Computed values

DFT-PBE run on rutile stannic oxide, +2.25% biaxial strain in the (001) plane, other dimensions held finished: energy relative to the unstrained structure = 12.69 meV atom⁻¹, half-trace of the in-plane stress tensor (compression negative) = 7.036 GPa
PET-OMat-S (machine-learned potential) run on delafossite CuAlO2 [R-3m], -1% biaxial strain in the (0001) plane finished: energy relative to the unstrained structure = 2.174 meV atom⁻¹, half-trace of the in-plane stress tensor (compression negative) = -3.492 GPa
PBE+D3 run on AlBP2 [P-4m2], +1% uniaxial strain along [100] finished: energy relative to the unstrained structure = 0.945 meV atom⁻¹, uniaxial stress (tension positive) = 1.947 GPa
BKS (force field) run on stishovite (silicon dioxide) [P42/mnm], -1.2% uniaxial strain along [110] finished: energy relative to the unstrained structure = 2.227 meV atom⁻¹, uniaxial stress (tension positive) = -7.919 GPa
DFT-r2SCAN run on anti-La2O3-type Mg3Sb2, +2% uniaxial strain along [11-20] finished: energy relative to the unstrained structure = 1.577 meV atom⁻¹, uniaxial stress (tension positive) = 0.959 GPa
SevenNet-0 (machine-learned potential) run on ordered In0.5Ga0.5N [P-4m2], +2.4% uniaxial strain along [001] finished: energy relative to the unstrained structure = 3.000 meV atom⁻¹, uniaxial stress (tension positive) = 2.988 GPa
AM05 run on 3C-elemental silver, +4.5% shear strain between [110] and [001] (remark: doubtful) finished: energy relative to the unstrained structure = 3.493 meV atom⁻¹
DFT (LDA) run on magnesite (magnesium carbonate), +0.8% biaxial strain in the (10-10) plane finished: energy relative to the unstrained structure = 0.834 meV atom⁻¹, half-trace of the in-plane stress tensor (compression negative) = 1.803 GPa
PET-OMat-S (machine-learned potential) run on Nb2AlC MAX phase [P63/mmc], -4.5% biaxial strain in the (10-10) plane finished: energy relative to the unstrained structure = 68.21 meV atom⁻¹, half-trace of the in-plane stress tensor (compression negative) = -17.65 GPa
vdW-DF-C09 run on SrGaGeH [P3m1], +3% biaxial strain in the (0001) plane finished: energy relative to the unstrained structure = 14.92 meV atom⁻¹, half-trace of the in-plane stress tensor (compression negative) = 3.943 GPa
PET-MAD-S 1.6 (machine-learned potential) run on delafossite ScCuO2 [R-3m], +3% biaxial strain in the (10-10) plane finished: energy relative to the unstrained structure = 22.59 meV atom⁻¹, half-trace of the in-plane stress tensor (compression negative) = 8.936 GPa
Tersoff (force field) run on B3 zinc(II) oxide, +1% biaxial strain in the (001) plane finished: energy relative to the unstrained structure = 1.042 meV atom⁻¹, half-trace of the in-plane stress tensor (compression negative) = 1.300 GPa